Computed values

r2SCAN+rVV10 run on amorphous Si45Y35B20 oxynitride with 50% N (remark: a learned potential made the glass) finished: longitudinal speed of sound = 6.72 km/s, transverse speed of sound = 3.61 km/s
r2SCAN+rVV10 run on a-B₁₈.₅Si₁₈.₅O₅₉.₉N₃.₂ (remark: a learned potential made the glass) finished: longitudinal speed of sound = 4.84 km/s, transverse speed of sound = 2.88 km/s
r2SCAN+rVV10 run on amorphous silicon yttrium aluminum boron oxynitride (Si0.43Y0.26Al0.24B0.07O1.247N0.312) (remark: a learned potential made the glass) finished: longitudinal speed of sound = 6.51 km/s, transverse speed of sound = 3.56 km/s
r2SCAN+rVV10 run on amorphous Si0.56B0.38Ca0.06Ox (remark: a learned potential made the glass; the cells have voids) finished: longitudinal speed of sound = 4.99 km/s, transverse speed of sound = 2.98 km/s
r2SCAN+rVV10 run on amorphous Si66B34 oxynitride with 13% N (remark: a learned potential made the glass; the cells have voids) finished: longitudinal speed of sound = 6.01 km/s, transverse speed of sound = 3.48 km/s
r2SCAN+rVV10 run on amorphous B50Si50 oxynitride with 30% N (remark: a learned potential made the glass; the cells have voids) finished: longitudinal speed of sound = 6.61 km/s, transverse speed of sound = 3.72 km/s
r2SCAN+rVV10 run on amorphous Si0.54K0.3B0.08Na0.08Ox (remark: a learned potential made the glass) finished: longitudinal speed of sound = 4.08 km/s, transverse speed of sound = 2.41 km/s
r2SCAN+rVV10 run on amorphous aluminum silicon boron oxynitride (Al0.74Si0.18B0.08O0.897N0.462) (remark: a learned potential made the glass) finished: longitudinal speed of sound = 8.34 km/s, transverse speed of sound = 4.67 km/s